{"compound": "cubic Rb2GeF6", "method": "r2SCAN+rVV10", "remark": "doubtful: it includes the strain energy of another functional's geometry", "formation energy [eV/atom]": -3.04}
{"compound": "Ga2AlBN4", "space_group": "P-42m", "method": "DFT-PBEsol", "formation energy [eV/atom]": -0.82}
{"compound": "half-Heusler TiPtGe", "method": "rSCAN", "formation energy [eV/atom]": -0.94}
{"compound": "B2NP", "space_group": "P-4m2", "method": "PET-OMAD-S (machine-learned potential)", "formation energy [eV/atom]": -0.38}
{"compound": "NiCl", "space_group": "Fm-3m", "method": "DFT (LDA)", "remark": "doubtful", "formation energy [eV/atom]": -0.09}
{"compound": "LuTl3", "space_group": "Pm-3m", "method": "r2SCAN+rVV10", "remark": "doubtful: it includes the strain energy of another functional's geometry", "formation energy [eV/atom]": -0.21}
{"compound": "beta-LiAl", "method": "DFT-PBEsol", "formation energy [eV/atom]": -0.17, "lab value": "formation enthalpy -13 kcal/mol (298 K)"}
{"compound": "C16 Zr2Fe", "method": "DFT (LDA)", "formation energy [eV/atom]": -0.21}
{"compound": "CdSnSeTe", "space_group": "P3m1", "method": "DFT-PBEsol", "formation energy [eV/atom]": -0.31}
{"compound": "RuCuTi2", "space_group": "P4/mmm", "method": "PW91", "formation energy [eV/atom]": -0.39}
{"compound": "RuPtAgTi", "space_group": "F-43m", "method": "PET-OMAD-S (machine-learned potential)", "formation energy [eV/atom]": -0.20}
{"compound": "HfZrMo2N4", "space_group": "P4/mmm", "method": "DFT-PBEsol", "formation energy [eV/atom]": -1.07}
{"compound": "V2CN", "space_group": "P-6m2", "method": "DFT-r2SCAN", "formation energy [eV/atom]": -0.87}
{"compound": "ZrVC2", "space_group": "P4/mmm", "method": "DFT (LDA)", "formation energy [eV/atom]": -0.49}
{"compound": "CuWAl6", "space_group": "P4/mmm", "method": "SevenNet-l3i5 (machine-learned potential)", "formation energy [eV/atom]": -0.09}
{"compound": "beta-SrCN2", "method": "rev-vdW-DF2", "formation energy [eV/atom]": -0.95, "lab value": "SrCN2 (phase not stated): formation enthalpy -72.5 kcal/mol (298 K)"}
{"compound": "Cd2ZnSe3", "space_group": "I-4m2", "method": "DFT (LDA)", "formation energy [eV/atom]": -0.57}
{"compound": "NbVCN", "space_group": "P3m1", "method": "DFT-PBE", "remark": "doubtful: it includes the strain energy of another functional's geometry", "formation energy [eV/atom]": -0.67}
{"compound": "Mg2SSe", "space_group": "P3m1", "method": "DFT-PBEsol", "formation energy [eV/atom]": -1.31}
{"compound": "RuIrGeSi", "space_group": "P4mm", "method": "DFT-PBEsol", "formation energy [eV/atom]": -0.36}
{"compound": "rhombohedral NaN3", "method": "DFT (LDA)", "formation energy [eV/atom]": -0.36, "lab value": "formation enthalpy 21.71 kJ/mol, or 0.05625 eV/atom (298 K)"}
{"compound": "K4ZnAs2", "space_group": "R-3m", "method": "DFT-PBEsol", "formation energy [eV/atom]": -0.42}
{"compound": "ScInN2", "space_group": "P4/mmm", "method": "DFT-r2SCAN", "formation energy [eV/atom]": -1.03}
{"compound": "TaSiC2", "space_group": "P-4m2", "method": "DFT-PBE", "formation energy [eV/atom]": 0.19}
{"compound": "Al3PSb2", "space_group": "Imm2", "method": "DFT-PBEsol", "formation energy [eV/atom]": -0.23}
{"compound": "SrAl2Ge2", "space_group": "P-3m1", "method": "PET-MAD-S 1.6 (machine-learned potential)", "formation energy [eV/atom]": -0.50}
{"compound": "TiTaRu2", "space_group": "P-6m2", "method": "DFT-PBE", "remark": "doubtful: it includes the strain energy of another functional's geometry", "formation energy [eV/atom]": -0.13}
{"compound": "NbW3", "space_group": "Pm-3m", "method": "DFT-PBEsol", "formation energy [eV/atom]": 0.50}
{"compound": "YAuSn", "space_group": "P63mc", "method": "DFT-r2SCAN", "formation energy [eV/atom]": -0.93}
{"compound": "tetragonal CsHF2", "method": "PET-MAD-S 1.6 (machine-learned potential)", "formation energy [eV/atom]": -2.42, "lab value": "formation enthalpy -904.2 kJ/mol (298 K)"}
{"compound": "Ni3Sc2S2", "space_group": "R-3m", "method": "DFT-r2SCAN", "formation energy [eV/atom]": -0.86}
{"compound": "Li3Ga2", "space_group": "R-3m", "method": "SevenNet-0 (machine-learned potential)", "formation energy [eV/atom]": -0.32}